Computed values

Sc<sub>2</sub>Ge<sub>2</sub>Te<sub>5</sub> (P-3m1), at a pressure of 6 GPa by rev-vdW-DF2 → volume 25.4 A^3/atom
cubic perovskite PbVO<sub>3</sub>, magnetic ordering: ferromagnetic by revPBE → near-Fermi-level density of states (DOS, window half-width ≈ 0.4 eV) 0.392 states/eV per atom, near-E<sub>F</sub> spin polarization 27.61 %, largest on-site spin moment 0.361 Bohr magnetons